crystal; space group; system; method; formation energy [eV]
monoclinic HfSbTe; C2/m; V_Sb⁰ center, 30-atom cell, from the pure elements; DFT (PBEsol); 1.64